Simulation summary

[HISS] interstitial H atom in the vicinity of the a-ZrO2/a-Al2O3 interface, host a-ZrO2, depth from interface 2: 1.9 Å, bonded neighbors: 1 O at q = +1, 2 Zr at q = -1 (remark: one site in one model; the H stays a proton, with its electrons on the stack's own atoms; the same calculation in HSE06 missed its lab check): effective electron correlation energy, U_eff, of the defect in charge state 0 = -0.91 eV
[RPBE] a Ge dangling bond (backed by three Ge) near the interface of GeO2 on Ge(001), 1.5 Å into the Ge from interface 2, total charge 0, reaction: Ge-H + HF → Ge-F + H2 (remark: one path at one site in one model; the reactants have a lower arrangement; not checked against measurements): barrier for the forward reaction = 1.49 eV, ΔE = E_final − E_initial = -0.03 eV
[DD-RSH-CAM] antimonselite (antimony selenide), scandium substitutional on antimony, 4c site, 5-fold coordinated by selenium, average site–Se distance 2.84 Å (remark: a charge may not be stable; a further charge may be stable): most positive stable charge = 2 e, q_min (lowest stable charge state) = 0.00 e
[r²SCAN+rVV10] initially clean m-WO3(001) with an adsorbed HCl density of 0.9 × 10¹⁴ cm⁻², in-plane supercell area: 1.08 nm2: broken back-bond count per simulation cell = 0
[r²SCAN+rVV10//rev-vdW-DF2] HCOOH* → HCOO* + H* on Ru(10-15) precovered with 8.9 O/nm², periodic surface cell of 1.35 square nanometres (remark: the same calculation in rev-vdW-DF2 missed its lab check on clean surfaces' barriers; the layer rearranges into a higher form than its reference, and a lower one may exist; the search may have missed a lower arrangement of the layer; any barrier to entering the layer is left out): transition-state energy relative to the gas-phase reactant = -0.18 eV
[harmonic transition-state theory on RPBE//rev-vdW-DF2] reaction Rh(hfac)(CO)2* → Rh(CF3C(O)CC(CF3)O)(CO)2* + H* on Rh(111) precovered with 7.6 H per nm², 1.57 nm² cell, hfac: hexafluoroacetylacetonate (remark: may be too fast, as any rise to the separated fragments isn't counted): log₁₀ of the forward rate constant kf (s⁻¹) at 200 °C = 1.2, log₁₀ of the forward rate constant kf (s⁻¹) at 300 °C = 3.4, log₁₀ of the forward rate constant kf (s⁻¹) at 400 °C = 4.9, log10(sr) at 300 °C, with sr the reactive sticking coefficient without blocking by the layer = -16.4
[transition-state theory on RPBE//r²SCAN+rVV10] α-cristobalite SiO2(101) with 4.9 single Si-OH groups per nm², reaction O-Co(iPr-amd)* + HCOOH → O-Co(O2CH)* + HiPr-amd (co-reactant's ligand exchange; following O-H* + Co(iPr-amd)2 → O-Co(iPr-amd)* + HiPr-amd; the grafted Co is bonded to one O and one OH of the surface; iPr-amd = N,N'-diisopropylacetamidinato), 1.63 nm² simulation cell (remark: r2SCAN+rVV10 missed its lab check on barriers; a lower path may exist; the reference surface isn't in its lowest form; the reference surface relaxed to a lower form): base-10 logarithm of the rate constant (s⁻¹) at 100 °C, with the adsorbed state as the initial state = 11.0, base-10 logarithm of the rate constant (s⁻¹) at 200 °C, with the adsorbed state as the initial state = 11.5, base-10 logarithm of the rate constant (s⁻¹) at 300 °C, with the adsorbed state as the initial state = 11.8, base-10 logarithm of the rate constant (s⁻¹) at 400 °C, with the adsorbed state as the initial state = 12.0
[PBEsol on HSE06 geometries] baddeleyite-type hafnium oxide, complex formed by an yttrium substitutional on hafnium and a lanthanum substitutional on hafnium, charge -1, spin 1/2, about C1 symmetry, nucleus: Hf with 7 O at 2.01 to 2.33 Å, 2.06 Å from the atom with the most spin (remark: this charge is never the stable one; the isotropic part lacks core polarization): A_iso(¹⁷⁷Hf) = -16.4 MHz, dipolar ¹⁷⁷Hf hyperfine coupling constant T (A∥ = a_iso + 2T) = -1.01 MHz
[ωB97M-V/SMD//B3LYP-D4] Si-H bond scission in Si(SiH3)F2-H by F⁻ and NH4⁺ in aqueous solution (model of silicon), 3 additional explicit water molecules, 1 M preassociated etchant, associative pathway (remark: this method missed its lab check): electronic part (gas phase) of the Gibbs activation barrier at 25 °C = 195.1 kJ mol⁻¹, implicit solvation term in ΔG‡ (25 °C) = -103.3 kJ mol⁻¹, zero-point component ΔE_ZPE of the Gibbs activation energy at 25 °C = -9.6 kJ mol⁻¹, thermal enthalpy contribution to the Gibbs free energy of activation at 25 °C = -6.6 kJ mol⁻¹, −TΔS‡ at 25 °C = 14.0 kJ mol⁻¹
[ωB97X-D3(BJ)] pre-reaction complex of the gas-phase ligand exchange WH(CH3)5 + AlH3 → WH2(CH3)4 + AlH2(CH3), S = 0: S − ΣS(free reactants) at 298 K, 1 bar = -179.9 J/(mol K), W–Al bond length (additional bond between the reactants) = 2.76 angstrom, Mayer bond order for the additional inter-reactant W-Al bond = 0.49, H–Al bond length (additional bond between the reactants) = 1.70 angstrom, Mayer bond order for the additional inter-reactant H-Al bond = 0.40, Hirshfeld charge of the first reactant fragment = 0.02 e
[r²SCAN+rVV10//rev-vdW-DF2] reaction Ir(EtCp)(chd)* + O* → Ir(cyclo[CH2CHCHCHCHCH])(EtCp)* + OH* on Ir(100), chd: 1,3-cyclohexadiene (remark: the same calculation in rev-vdW-DF2 missed its lab check; an adsorbed state has a lower form, perhaps behind a barrier; a lower path, on which other bonds change too, may exist): activation barrier with respect to the separately adsorbed reactants = 1.32 eV
[LDA + Kubo-Greenwood on PBEsol geometries] ruthenium aluminide (RuAl) (Pm-3m, No. 221), randomly distributed substitutional Ge on Al sites, 6.1 defects per 100 lattice sites, i.e. 12% of the Al sublattice, static lattice, directionally averaged (remark: the extrapolation to zero broadening is over 20% unsure): residual resistivity ρ0 = 2.4 micro-ohm cm, residual resistivity per unit defect concentration = 0.39 μΩ cm per % of sites